[DFT (PBEsol)] Pb8Mg2TeS5Se4 (space group Amm2) (remark: doubtful: the cell and its end members may not have kept one structure): E_mix (ref. Pb₄MgS₃Se₂ and Pb₄MgTe₃Se₂, both I4mm) = 22.39 meV per atom